DFT results

At the r2SCAN+rVV10 with HSE06 band edges level, a MgAl$_2$S$_4$/MoTeS van der Waals heterostructure (remark: this method failed a lab check: barrier for holes) shows a valence band offset of MoTeS with respect to MgAl$_2$S$_4$ of -0.266 eV.

At the r2SCAN+rVV10 with HSE06 band edges level, a CaFI/WSi$_2$N$_4$ van der Waals heterostructure (remark: this method failed a lab check: barrier for holes) shows a valence band offset of WSi$_2$N$_4$ with respect to CaFI of 1.35 eV.

At the r2SCAN+rVV10 with HSE06 band edges level, a MgBr$_2$/ZrSeS van der Waals heterostructure (remark: this method failed a lab check: barrier for holes) shows a valence band offset of ZrSeS with respect to MgBr$_2$ of 1.78 eV.

According to r2SCAN+rVV10 with HSE06 band edges, ZrSe2 on SnS2 (remark: this method failed a lab check: barrier for holes) has a valence band offset of SnS$_2$ with respect to ZrSe$_2$ of -1.38 eV.

At the r2SCAN+rVV10 with HSE06 band edges level, a HfSe$_2$/WSSe van der Waals heterostructure (remark: this method failed a lab check: barrier for holes) shows a valence band offset of WSSe with respect to HfSe$_2$ of 0.629 eV.

At the r2SCAN+rVV10 with HSE06 band edges level, a W$_{0.75}$Mo$_{0.25}$Te$_2$/HfSe$_2$ van der Waals heterostructure (remark: unreliable, as it has next to no gap; this method failed a lab check: barrier for holes) shows a valence band offset of HfSe2 with respect to W0.75Mo0.25Te2 of -0.965 eV.

According to r2SCAN+rVV10 with HSE06 band edges, a ScOBr/PtO$_2$ van der Waals heterostructure (remark: this method failed a lab check: barrier for holes) has a valence band offset of PtO$_2$ with respect to ScOBr of -0.139 eV.

At the r2SCAN+rVV10 with HSE06 band edges level, a WSi$_2$N$_4$/ZrNBr van der Waals heterostructure (remark: this method failed a lab check: barrier for holes) shows a valence band offset of ZrNBr with respect to WSi$_2$N$_4$ of -1.34 eV.

According to r2SCAN+rVV10 with HSE06 band edges, AlOCl on GaGeTe (remark: this method failed a lab check: barrier for holes) has a valence band offset of GaGeTe with respect to AlOCl of 3.61 eV.

At the r2SCAN+rVV10 with HSE06 band edges level, a W$_{0.5}$Mo$_{0.5}$Se$_2$/WTeSe van der Waals heterostructure (remark: this method failed a lab check: barrier for holes) shows a valence band offset of WTeSe with respect to W0.5Mo0.5Se2 of 0.0449 eV.

At the r2SCAN+rVV10 with HSE06 band edges level, a MgPSe$_3$/SnS van der Waals heterostructure (remark: this method failed a lab check: barrier for holes) shows a valence band offset of SnS with respect to MgPSe$_3$ of 1.52 eV.

According to r2SCAN+rVV10 with HSE06 band edges, a GaGeTe/PtS$_2$ van der Waals heterostructure (remark: this method failed a lab check: barrier for holes) has a valence band offset of PtS$_2$ with respect to GaGeTe of -1.48 eV.

At the r2SCAN+rVV10 with HSE06 band edges level, a HfSeS/BiOBr van der Waals heterostructure (remark: this method failed a lab check: barrier for holes) shows a valence band offset of BiOBr with respect to HfSeS of -1.77 eV.

According to r2SCAN+rVV10 with HSE06 band edges, a Bi$_2$Se$_3$/WSTe van der Waals heterostructure (remark: unreliable, as it has next to no gap; this method failed a lab check: barrier for holes) has a valence band offset of WSTe with respect to Bi$_2$Se$_3$ of 1.23 eV.

According to r2SCAN+rVV10 with HSE06 band edges, a CdI$_2$/WSi$_2$N$_4$ van der Waals heterostructure (remark: this method failed a lab check: barrier for holes) has a valence band offset of WSi$_2$N$_4$ with respect to CdI$_2$ of 0.970 eV.

At the r2SCAN+rVV10 with HSE06 band edges level, GeI2 on MoSe2 (remark: this method failed a lab check: barrier for holes) shows a valence band offset of MoSe$_2$ with respect to GeI$_2$ of 0.645 eV.

According to r2SCAN+rVV10 with HSE06 band edges, a BiOI/SnS van der Waals heterostructure (remark: this method failed a lab check: barrier for holes) has a valence band offset of SnS with respect to BiOI of 1.70 eV.

At the r2SCAN+rVV10 with HSE06 band edges level, a MgI$_2$/GeSe van der Waals heterostructure (remark: this method failed a lab check: barrier for holes) shows a valence band offset of GeSe with respect to MgI$_2$ of 1.81 eV.

At the r2SCAN+rVV10 with HSE06 band edges level, MoTeSe on InSe (remark: this method failed a lab check: barrier for holes) shows a valence band offset of InSe with respect to MoTeSe of -0.670 eV.

According to r2SCAN+rVV10 with HSE06 band edges, MgI2 on PbFI (remark: this method failed a lab check: barrier for holes) has a valence band offset of PbFI with respect to MgI$_2$ of -0.146 eV.

At the r2SCAN+rVV10 with HSE06 band edges level, PtSeS on Mo0.75W0.25Te2 (remark: this method failed a lab check: barrier for holes) shows a valence band offset of Mo$_{0.75}$W$_{0.25}$Te$_2$ with respect to PtSeS of 1.57 eV.

At the r2SCAN+rVV10 with HSE06 band edges level, a PtSe$_2$/Cu$_2$WS$_4$ van der Waals heterostructure (remark: this method failed a lab check: barrier for holes) shows a valence band offset of Cu$_2$WS$_4$ with respect to PtSe$_2$ of -0.479 eV.

At the r2SCAN+rVV10 with HSE06 band edges level, a MoTeSe/MoSe$_2$ van der Waals heterostructure (remark: this method failed a lab check: barrier for holes) shows a valence band offset of MoSe$_2$ with respect to MoTeSe of 0.131 eV.

According to r2SCAN+rVV10 with HSE06 band edges, a MgCl$_2$/HfS$_3$ van der Waals heterostructure (remark: this method failed a lab check: barrier for holes) has a valence band offset of HfS$_3$ with respect to MgCl$_2$ of 2.63 eV.

At the r2SCAN+rVV10 with HSE06 band edges level, a WS$_2$/Sb$_2$Te$_3$ van der Waals heterostructure (remark: this method failed a lab check: barrier for holes) shows a valence band offset of Sb$_2$Te$_3$ with respect to WS$_2$ of 0.650 eV.

According to r2SCAN+rVV10 with HSE06 band edges, a Bi$_2$Te$_3$/TiNBr van der Waals heterostructure (remark: unreliable, as it has next to no gap; this method failed a lab check: barrier for holes) has a valence band offset of TiNBr with respect to Bi$_2$Te$_3$ of -1.20 eV.

At the r2SCAN+rVV10 with HSE06 band edges level, PtSe2 on SnS (remark: this method failed a lab check: barrier for holes) shows a valence band offset of SnS with respect to PtSe$_2$ of 0.508 eV.

According to r2SCAN+rVV10 with HSE06 band edges, MoTeS on HfSe2 (remark: this method failed a lab check: barrier for holes) has a valence band offset of HfSe$_2$ with respect to MoTeS of 0.341 eV.

According to r2SCAN+rVV10 with HSE06 band edges, MoSeTe on PtTeS (remark: unreliable, as it has next to no gap; this method failed a lab check: barrier for holes) has a valence band offset of PtTeS with respect to MoSeTe of -1.12 eV.

According to r2SCAN+rVV10 with HSE06 band edges, a CdBr$_2$/PtTeS van der Waals heterostructure (remark: this method failed a lab check: barrier for holes) has a valence band offset of PtTeS with respect to CdBr$_2$ of 1.42 eV.

According to r2SCAN+rVV10 with HSE06 band edges, a CdBr$_2$/HfS$_3$ van der Waals heterostructure (remark: this method failed a lab check: barrier for holes) has a valence band offset of HfS$_3$ with respect to CdBr$_2$ of 1.35 eV.

According to r2SCAN+rVV10 with HSE06 band edges, a MoS$_2$/CdI$_2$ van der Waals heterostructure (remark: this method failed a lab check: barrier for holes) has a valence band offset of CdI$_2$ with respect to MoS$_2$ of -0.443 eV.